First-principles data

aqueous [Fe(C2H3N3)2(OH)(H2O)3]²⁺, octahedral, sextet, ligand bound by 2 ring N, protonated at ring N ×2; ligand, in any protonation state: 1,2,4-triazole | ωB97M-V/SMD//B3LYP-D4 with no outer waters | HOMO energy: -10.736 eV | lowest virtual orbital energy ε_L (possibly a diffuse state): -1.469 eV | solvation energy ΔE_solv in implicit solvent: -793.4 kJ mol⁻¹ | dipole moment about the center of mass: 7.56 D
amorphous multicomponent oxide with In, Ga and Zn cations in a mole ratio of 1:2:1, O atom (of a hydroxyl; neighbours Ga at 1.90 Å (which has 4 O), Ga at 1.95 Å (5 O); H at 0.967 Å; 0.97 Å from the defect) at interstitial H (charge +1; as a hydroxyl; nearest metals Ga at 2.4 Å, Ga at 2.5 Å, Zn at 2.9 Å, In at 3.1 Å and Ga at 3.2 Å) | r²SCAN with a full core hole (remark: such values missed their lab check; a learned potential made the glass) | oxygen K-edge absorption threshold shift ΔE relative to the same atom in the absence of the defect: 1.55 eV | shift in the center of gravity of the O K-edge absorption relative to the same atom without the defect: 1.06 eV